According to DFT-r2SCAN, SnO2 (space group P42/mnm) with 3.12% of the Sn atoms replaced by Nb (8.6×10²⁰ cm⁻³) (periodic array of neutral dopants, at the undoped r2SCAN lattice, site symmetry mmm) (remark: not checked against measurements) has an avg. NN bond length at the Nb atom of 2.025 angstrom, a shortest nearest-neighbour bond length at the niobium atom of 2.016 angstrom, a longest first-neighbour distance around the niobium atom of 2.029 angstrom, a Nb off-center displacement of 0.00 angstrom, a M_tot per dopant of 0.54 μB and a mean radius R1 of the replaced atom's first coordination shell in the dopant-free host of 2.064 angstrom.

At the DFT-r2SCAN level, ZnO (P63mc) with Nb on 6.25% of the Zn sites (2.6×10²¹ cm⁻³) (periodic array of neutral dopants, at the undoped r2SCAN lattice, site symmetry 3m) (remark: not checked against measurements) shows an avg. NN bond length at the Nb atom of 2.052 angstrom, a shortest nearest-neighbour bond length at the niobium atom of 2.016 angstrom, a longest first-neighbour distance around the niobium atom of 2.159 angstrom, a Nb off-center displacement of 0.35 angstrom, a M_tot per dopant of 2.04 μB and a mean radius R1 of the replaced atom's first coordination shell in the dopant-free host of 1.973 angstrom.

According to DFT-r2SCAN, SnO2 (P42/mnm) doped on the Sn site at an atomic ratio Nb/(Nb+Sn) of 6.25% (1.7×10²¹ cm⁻³) (periodic array of neutral dopants, at the undoped r2SCAN lattice, site symmetry mmm) (remark: not checked against measurements) has an avg. NN bond length at the Nb atom of 2.037 angstrom, a shortest nearest-neighbour bond length at the niobium atom of 2.020 angstrom, a longest first-neighbour distance around the niobium atom of 2.045 angstrom, a Nb off-center displacement of 0.00 angstrom, a M_tot per dopant of 0.77 μB and a mean radius R1 of the replaced atom's first coordination shell in the dopant-free host of 2.064 angstrom.

At the r2SCAN+rVV10 level, hexagonal 2H-WSe2 (P63/mmc) with W sites 2% occupied by Nb (3.2×10²⁰ dopants/cm³) (bulk layered crystal, periodic array of neutral dopants, at the undoped r2SCAN+rVV10 lattice, site symmetry -6m2) (remark: not checked against measurements) shows an avg. NN bond length at the Nb atom of 2.571 angstrom, a Nb off-center displacement of 0.00 angstrom and a mean radius R1 of the replaced atom's first coordination shell in the dopant-free host of 2.533 angstrom.

According to DFT-r2SCAN, Nb-substituted InGaZnO4 (R3m, 25% of the Zn sublattice, 3.1×10²¹ cm⁻³) (crystal with Ga and Zn in separate layers, periodic array of neutral dopants, at the undoped r2SCAN lattice, site symmetry 3m) (remark: not checked against measurements) has an avg. NN bond length at the Nb atom of 2.089 angstrom, a shortest nearest-neighbour bond length at the niobium atom of 2.027 angstrom, a longest first-neighbour distance around the niobium atom of 2.255 angstrom, a Nb off-center displacement of 0.10 angstrom, a M_tot per dopant of 2.03 μB and a mean radius R1 of the replaced atom's first coordination shell in the dopant-free host of 1.987 angstrom.